Simulation summary

With DD-r2SCANH with spin-orbit coupling, we obtain for Ba2SiSe4 in P21/m an excess of the least direct gap over the band gap by DD-r2SCANH of 0.00 eV.
Calculations on CuLaSe2 in #14 with DD-r2SCANH with spin-orbit coupling yield an excess of the least direct gap over the band gap by DD-r2SCANH of 0.00 eV.
With DD-r2SCANH with spin-orbit coupling, we obtain for LiO9P3Pb in #2 an excess of the least direct gap over the band gap by DD-r2SCANH of 0.17 eV.
Calculations on delafossite AlCuO2 in #166 with DD-r2SCANH with spin-orbit coupling yield an excess of the least direct gap over the band gap by DD-r2SCANH of 0.51 eV.
Calculations on FISr in #166 with DD-r2SCANH with spin-orbit coupling yield an excess of the least direct gap over the band gap by DD-r2SCANH of 0.02 eV.
With DD-r2SCANH with spin-orbit coupling, we obtain for As2BaO11Ta2 in #166 an excess of the least direct gap over the band gap by DD-r2SCANH of 0.00 eV.
With DD-r2SCANH with spin-orbit coupling, we obtain for ClLuMoO4 in #2 an excess of the least direct gap over the band gap by DD-r2SCANH of 0.29 eV.
With DD-r2SCANH with spin-orbit coupling, we obtain for AlNbO6Sr2 in #166 an excess of the least direct gap over the band gap by DD-r2SCANH of 0.00 eV.
Calculations on F5SbSr in #57 with DD-r2SCANH with spin-orbit coupling yield an excess of the least direct gap over the band gap by DD-r2SCANH of 0.21 eV.
With DD-r2SCANH, we obtain for H2NaO4V in #43 an excess of the least direct gap over the band gap by DD-r2SCANH of 0.00 eV.
With DD-r2SCANH with spin-orbit coupling, we obtain for delafossite AgO2Sc in #166 an excess of the least direct gap over the band gap by DD-r2SCANH of 0.67 eV.
Calculations on CHA-type O2Si with DD-r2SCANH yield an excess of the least direct gap over the band gap by DD-r2SCANH of 0.02 eV.